Simulation summary

reaction dmap* → CH3N(CH3)CH2C(CH3)O* + H* on Al-terminated θ-CuAl2(001), dmap: 1-dimethylamino-2-propoxide | rev-vdW-DF2 (remark: the saddle has no imaginary mode on a rigid slab) | C-H distance in the transition state (breaking bond): 2.15 Å | net Bader charge on the adsorbate in the transition state: -1.52 e | zero-point correction to the forward barrier: -0.21 eV
the gas-phase dissociative electron attachment e⁻ + In(OiPr)3 → In(OiPr)2⁻ + OiPr | r2SCAN-D4//ωB97X-D3(BJ) (remark: not checked against measurements) | thermochemical threshold energy at 0 K: 0.38 eV
gas-phase reaction MoO2Br2 + Si(OCH3)(OSiH3)3 → MoO(OSi(OSiH3)3)(CH3O)Br2, second reactant: a molecular model of a methoxy group; surface modeled: silica | ωB97M-V//ωB97X-D3(BJ) | Eckart tunneling factor at the highest transition state (100 °C): 1 | Eckart tunneling factor at the highest transition state (200 °C): 1 | Eckart tunneling factor at the highest transition state (300 °C): 1 | Eckart tunneling factor at the highest transition state (400 °C): 1
zinc-blende AlAs in F-43m, Cl migration by the interstitial mechanism, path: the lowest for long-range travel, charge +1 | r²SCAN (remark: not checked against measurements) | migration barrier: 1.27 eV | migration volume (positive if pressure raises the barrier): 3.2 Å³ | slope of the migration barrier with tensile biaxial strain in the (001) plane (minimum over orientations): -50 meV/% | slope of the migration barrier with tensile biaxial strain in the (001) plane (maximum over orientations): 52 meV/% | slope of the migration barrier with tensile strain under uniaxial stress along [110] (minimum over orientations): -25 meV/% | slope of the migration barrier with tensile strain under uniaxial stress along [110] (maximum over orientations): 28 meV/%
amorphous gallium-zinc oxide (5:1 Ga:Zn), O atom (bonded to 3 Ga at 1.84 to 1.90 Å), melt-quench model no. 2, without defects | LAK on r2SCAN geometries (remark: such values missed their lab check; a learned potential made the glass) | quadrupole coupling C_Q of ¹⁷O: 4.21 MHz
O-terminated TiN(111) with 1 ML O on the sites of the next N layer and H on 1/3 of the O atoms, reaction O-H* + MoOF4 → O-MoOF3* + HF, 0.93 nm² surface unit cell, gas-phase pressure of 10 Pa | transition-state theory on optB88-vdW//r2SCAN+rVV10 (remark: r2SCAN+rVV10 missed its lab check on sticking probabilities; crowded by its periodic images; the adsorbed molecule is an ion; with estimated vibrations) | Arrhenius activation energy of the reaction from the adsorbed state (250 °C): 0.31 eV | log10 of the rate constant of the reaction from the adsorbed state in s⁻¹ (250 °C): 9.3
diamond cubic Si in Fd-3m, No. 227, Ru at an interstitial site, charge -1, spin 1/2, about D2d symmetry, nucleus: Si with 4 Si at 2.35 to 2.36 Å, 4.48 Å from the atom with the most spin, mean of 4 alike | PBEsol on HSE06 geometries | net spin on the atom (in its Voronoi cell): 0.003 electrons
Cs–Cs pair (neutral atoms, isolated), lowest potential curve found, separated-atom asymptote set to zero | scalar-relativistic ωB97M-V (remark: not checked against measurements) | interaction energy (3.75 Å apart): -0.295 eV | interaction energy (4 Å apart): -0.441 eV
h-BN in P63/mmc, Li on B's site | r2SCAN+rVV10 | distance from the Li atom to its nearest neighbour, N (charge -1): 1.82 Å | displacement of the Li atom from the lattice site (charge -1): 1.14 Å | distance from the Li atom to its nearest neighbour, N (charge -2): 1.77 Å | displacement of the Li atom from the lattice site (charge -2): 0.87 Å
interstitial O near the interface of amorphous Al2O3 on amorphous InGaZnO4, 5.0 Å into the amorphous Al2O3 from interface 2, bonded to 2 Al + 1 O at charge 0, bonded to 3 Al at charge -2, Fermi level at the VBM of amorphous InGaZnO4, against O2 molecules | HSE (remark: one site in one model; not checked against measurements) | formation energy (charge 0): 0.77 eV | formation energy (charge -2): 5.04 eV
interstitial N2 in a-InGaZnO with In:Ga:Zn = 1:2:1, vs. gas-phase N2, Fermi level set to the CB edge, site by a void, relaxed structure for q = 0: N2 molecule, zero metal coordination on each N | HSE06 (relaxed in HSE06) (remark: a learned potential made the glass; not checked against measurements; without dispersion; one site in one model) | formation energy (charge 0): 1.06 eV
RhCl(PF3)2* → RhCl(PF3)* + PF3* on NH-precovered Rh(111) (3.8 NH/nm²), surface cell area 1.57 nm² | optB88-vdW//rev-vdW-DF2 (remark: the same calculation in rev-vdW-DF2 missed its lab check on clean surfaces' barriers; it may split as it lands) | activation barrier from the adsorbed reactant: 0.26 eV